DFT results

crystal & symmetry & system & method & remark & result \\
\hline
Ti2AlC & P63/mmc & neutral Al vacancy (V(Al)) & RPBE on r2SCAN geometries & not checked against measurements & E_f (bulk Al reference) 2.76 eV \\
missing oxygen atom in amorphous In-Ga-Zn oxide with In, Ga and Zn in the atomic ratio 2:3:1 & - & 174-atom sample no. 4 & HISS + transition-state theory with r2SCAN prefactors & a learned potential made the glass; not checked against measurements; the highest saddle's energy is only estimated; corrected for the glass's own relaxation & base-10 logarithm of the defect diffusivity in cm²/s at 100 °C, Fermi energy at the conduction band edge, with trapping at charge 0 -24.7; base-10 logarithm of the defect diffusivity in cm²/s at 200 °C, Fermi energy at the conduction band edge, with trapping at charge 0 -19.5; base-10 logarithm of the defect diffusivity in cm²/s at 300 °C, Fermi energy at the conduction band edge, with trapping at charge 0 -16.0; base-10 logarithm of the defect diffusivity in cm²/s at 400 °C, Fermi energy at the conduction band edge, with trapping at charge 0 -13.6 \\
reaction Al(CH3CH(CH2)CH3)(dmap)* → Al(dmap)* + CH3CH(CH2)CH3* on Al-terminated θ-CuAl2(001) & - & dmap: 1-dimethylamino-2-propoxide & optB88-vdW//rev-vdW-DF2 & this method puts whole depositions too far uphill & energy of reaction with all species adsorbed separately 0.39 eV \\
gaseous RhI(CO)3⁺ & - & cation of: tricarbonyliodorhodium & ωB97M-V//ωB97X-D3(BJ) & - & ground-state spin multiplicity (2S + 1) 2 \\
amorphous Ga2O3 (a-Ga2O3) & - & O atom (bonded to 3 Ga; 3.51 Å from the defect) at interstitial H (charge +1; as a hydroxyl; nearest metals Ga at 2.5 Å, Ga at 2.6 Å, Ga at 2.9 Å, Ga at 3.0 Å and Ga at 3.3 Å) & r²SCAN & such values missed their lab check; a learned potential made the glass & ¹⁷O quadrupolar coupling constant C_Q 3.76 MHz; quadrupolar asymmetry parameter ηQ 0.77 \\
monoclinic HfO2 & P21/c & interstitial C, net spin 1 μB at charge +3 and 0 μB at charge +2, in a metastable form at charge +2 & HISS & one charge is never the lowest (negative U); this method missed its lab check & transition level ε(2+/3+) measured from the VBM 3.01 eV; transition level ε(2+/3+) measured down from the CBM 3.57 eV \\
O2 over a complete fcc-hollow H adlayer on Ru(0001) & - & coverage 0.99 per nm², reacted: O2H (with H from the surface, on Ru) & r2SCAN+rVV10 & not checked against measurements; other products may be lower & E_ads for reactive adsorption from the gas phase (negative if exothermic) -1.27 eV \\
amorphous InGaZnO4 (a-InGaZnO4) & - & H atom (neighbours Zn at 1.62 Å (which has 2 O); nearest O at 2.93 and 2.94 Å; H at 1.80 Å) with the most spin in its sphere at an O vacancy holding two H (charge +1; as two H on metals; the missing O was bonded to 1 Ga and 2 Zn; nearest metals Zn at 1.7 Å, Zn at 2.6 Å, Ga at 3.5 Å, Zn at 3.5 Å and Zn at 3.5 Å) & LAK on r2SCAN geometries & a learned potential made the glass; this form is never the stable one in HSE06 & ¹H Fermi contact hyperfine coupling 717 MHz; ¹H HFCC (smallest-magnitude principal component) 714 MHz; second-strongest principal hyperfine coupling to the hydrogen-1 nucleus 717 MHz; ¹H hyperfine coupling tensor principal component (largest in magnitude) 722 MHz \\